Simulation summary

At the PBEsol level, a nitrogen-for-sulfur substitution (4-fold site) in covellite cupric sulfide (#194) (16.7% N doping) shows a density of states within about 0.4 eV of the Fermi energy of 0.357 states/eV per atom. According to LDA, Ni substituting for Pt in Pt (Fm-3m) (3.7% Ni) has a density of states within about 0.4 eV of the Fermi energy of 1.587 states/eV per atom. At the PBE level, Al4Ni3Pt (#123) shows a density of states within about 0.4 eV of the Fermi energy of 0.418 states/eV per atom. According to LDA, a cadmium-for-magnesium substitution in Ag3Mg (#139) (site fraction 1/8) has a density of states within about 0.4 eV of the Fermi energy of 0.276 states/eV per atom. At the PBEsol level, a neutral arsenic vacancy in AsIn3Sb2 (#156) (calculated in a cell of 24 atoms) (remark: doubtful) shows a density of states within about 0.4 eV of the Fermi energy of 0.203 states/eV per atom. At the LDA level, Se4TaW (#12) (remark: doubtful) shows a density of states within about 0.4 eV of the Fermi energy of 0.455 states/eV per atom. At the PBEsol level, Ba2ZrMnO6 (P4/mmm) (remark: not the ground state) shows a density of states within about 0.4 eV of the Fermi energy of 0.122 states/eV per atom, a spin polarization P close to the Fermi level of 81.31 % and a largest on-site spin moment of 2.772 μB. According to PBE, NaW7 (#115) has a density of states within about 0.4 eV of the Fermi energy of 0.674 states/eV per atom and a mixing energy relative to Na and W in the Pm-3n structure of 553.8 meV atom⁻¹. According to PBE+D3(BJ), a phosphorus-for-sulfur substitution (site 1 of 3) in ordered ZrS1.5Te0.5 (#156) (8.33% P-doped, at a (0001) biaxial strain of +3% (ordered structure's axes)) has a density of states within about 0.4 eV of the Fermi energy of 0.389 states/eV per atom. According to PBE, a tellurium-for-arsenic substitution in AlAsGaN (#160) (site fraction 1/7) has a density of states within about 0.4 eV of the Fermi energy of 0.131 states/eV per atom. According to PBEsol, Sn substituting for Nb in WC-type NbN (P-6m2) (under +0.75% of biaxial strain in the (0001) plane, 5.56% Sn) (remark: doubtful) has a density of states within about 0.4 eV of the Fermi energy of 0.160 states/eV per atom. At the LDA level, ordered Zr0.5Ti0.5N (#123) shows a density of states within about 0.4 eV of the Fermi energy of 0.400 states/eV per atom. According to optB88-vdW, a neutral platinum vacancy (site 1 of 5) in ordered PtS0.8Se1.2 (#1) (calculated in a cell of 30 atoms) (remark: doubtful) has a density of states within about 0.4 eV of the Fermi energy of 0.284 states/eV per atom. According to PBE, ordered Sn0.5Ge0.5 (#216) has a density of states within about 0.4 eV of the Fermi energy of 0.069 states/eV per atom. According to WC, φ-AgIn2 (I4/mcm) (remark: doubtful) has a density of states within about 0.4 eV of the Fermi energy of 0.402 states/eV per atom. According to PBE, LaAlRu (Imma) (under +2.25% of biaxial strain in the (001) plane (on the ordered crystal's own axes)) has a density of states within about 0.4 eV of the Fermi energy of 0.699 states/eV per atom. At the r2SCAN level, hexagonal close-packed elemental ruthenium shows a density of states within about 0.4 eV of the Fermi energy of 0.761 states/eV per atom. At the r²SCAN+SOC level, a neutral nitrogen vacancy (next to 1 Hf, 3 Ti and 2 Zr) in HfN6Ti4Zr (#12) (calculated in a cell of 24 atoms) shows a density of states within about 0.4 eV of the Fermi energy of 0.387 states/eV per atom. At the PBE level, the (100) surface of beta-Sn (I41/amd) (11.9 Å film) shows a density of states within about 0.4 eV of the Fermi energy of 0.551 states/eV per atom. At the PBEsol level, CaNiZnP2 (I-4m2) shows a density of states within about 0.4 eV of the Fermi energy of 0.417 states/eV per atom. At the PBE level, TiSnSe4 (Imma) shows a density of states within about 0.4 eV of the Fermi energy of 0.391 states/eV per atom, a Hill shear modulus of 16.72 GPa, a Young's modulus (Voigt–Reuss–Hill average) of 42.62 GPa, a ν (Hill average) of 0.275, a speed of sound (longitudinal, polycrystalline) of 3.259 km s⁻¹ and a vt (polycrystal) of 1.817 km s⁻¹. At the LDA level, CuAu-ordered GaSb0.5As0.5 (#115) (remark: doubtful) shows a density of states within about 0.4 eV of the Fermi energy of 0.032 states/eV per atom. At the PBE+D3(BJ) level, a tantalum-for-niobium substitution in MoNbS4 (#8) (16.7% Ta doping) (remark: doubtful) shows a density of states within about 0.4 eV of the Fermi energy of 0.435 states/eV per atom. According to PBEsol, neutral hafnium on the titanium site (site 1 of 2) in CHf2N4Ti3 (#166) (calculated in a cell of 40 atoms) has a density of states within about 0.4 eV of the Fermi energy of 0.341 states/eV per atom. According to PBEsol, Ge2Si2TiZr (#3) has a density of states within about 0.4 eV of the Fermi energy of 0.376 states/eV per atom. At the optB88-vdW level, Hf3P8Si3 (#44) shows a density of states within about 0.4 eV of the Fermi energy of 0.301 states/eV per atom. According to PBE, an antimony-for-molybdenum substitution in MoN4Nb2Ti (#187) (site fraction 1/4) has a density of states within about 0.4 eV of the Fermi energy of 0.509 states/eV per atom. At the r2SCAN level, Ce2FeIrSi2 (#115) (remark: doubtful) shows a density of states within about 0.4 eV of the Fermi energy of 0.973 states/eV per atom, a spin polarization P close to the Fermi level of 58.80 % and a largest on-site spin moment of 0.802 μB. At the PBE+D3(BJ) level, Br substituting for S (site 2 of 5) in Ti3S5Se (P3m1) (1 in 20) shows a density of states within about 0.4 eV of the Fermi energy of 0.287 states/eV per atom. According to PBE, Al6TaTi (#65) has a density of states within about 0.4 eV of the Fermi energy of 0.316 states/eV per atom. At the PBEsol level, a germanium-for-phosphorus substitution in Al2BaP2 (#194) (6.25% Ge doping) shows a density of states within about 0.4 eV of the Fermi energy of 0.158 states/eV per atom. At the PBEsol level, a neutral phosphorus vacancy (site 3 of 3) in ordered NbAs0.25P0.75 (#25) (calculated in a cell of 32 atoms) shows a density of states within about 0.4 eV of the Fermi energy of 0.371 states/eV per atom.